DFT results

At the harmonic transition-state theory on r2SCAN+rVV10//rev-vdW-DF2 level, cyclo[CH(SiCl2)CHCHCHCH](ads) → Cp(ads) + SiCl2(ads) on the Si-terminated (111) surface of C54-TiSi2 (remark: the same calculation in rev-vdW-DF2 missed its lab check on barriers; the surface itself rearranges) shows a log10 kb (s⁻¹ per site, unit coverages) at 300 °C of 8.3. According to harmonic transition-state theory on rev-vdW-DF2, the reaction CuCl* → Cu* + Cl* on Al-terminated θ-CuAl2(001) precovered with 4.1 CH3 per nm² (1.46 nm² cell) (remark: this method missed its lab check on clean surfaces' barriers; the surface itself rearranges; an adsorbed atom has sunk below the surface; no saddle, as the path falls straight to the products) has a log10 kb (s⁻¹ per site, unit coverages) at 300 °C of 7.4. At the harmonic transition-state theory on r2SCAN+rVV10//rev-vdW-DF2 level, the elementary step HI(ads) + Cl(ads) → HCl(ads) + I(ads) on Ru(0001) (remark: the same calculation in rev-vdW-DF2 missed its lab check on barriers) shows a log10 kb (s⁻¹ per site, unit coverages) at 300 °C of 8.4. According to harmonic transition-state theory on r2SCAN+rVV10//rev-vdW-DF2, oxygen transfer from adsorbed MoOCl2 to the Si-terminated (10-11) surface of hexagonal MoSi2 to form adsorbed MoCl2 (remark: the same calculation in rev-vdW-DF2 missed its lab check on barriers; a bond is so stretched that an adsorbate may be little more than its pieces) has a log10 kb (s⁻¹ per site, unit coverages) at 300 °C of 4.3. According to harmonic transition-state theory on rev-vdW-DF2, the reaction SiBrCH3* → CH3* + SiBr* on Mo(110) (remark: this method missed its lab check on barriers; a reactant or product has no intact minimum) has a log10 kb (s⁻¹ per site, unit coverages) at 300 °C of 2.8. According to harmonic transition-state theory on optB88-vdW//rev-vdW-DF2, the surface reaction Ir(CH2CHCH2)(CO)3(ads) + H(ads) → Ir(CO)3(ads) + CH3CHCH2(ads) on Ir(211) (remark: the same calculation in rev-vdW-DF2 missed its lab check on barriers; only an estimate, as no saddle converged) has a log10 kb (s⁻¹ per site, unit coverages) at 300 °C of -6.1. At the harmonic transition-state theory on optB88-vdW//rev-vdW-DF2 level, the reaction cyclo[CH(Si)CHCHCHCH]* → (Cp)* + Si* on Sc/Si-terminated ScSi(010) (axes c < a < b) (remark: the same calculation in rev-vdW-DF2 missed its lab check on barriers; the program warned about an electronic state; the saddle has no imaginary mode on a rigid slab) shows a log10 kb (s⁻¹ per site, unit coverages) at 300 °C of -1.7. At the harmonic transition-state theory on optB88-vdW//rev-vdW-DF2 level, AlH(CH3)Cl* → AlHCl* + CH3* on Al/Rh-terminated RhAl(110) (remark: the same calculation in rev-vdW-DF2 missed its lab check on barriers; a bond is so stretched that an adsorbate may be little more than its pieces) shows a log10 kb (s⁻¹ per site, unit coverages) at 300 °C of 9.5.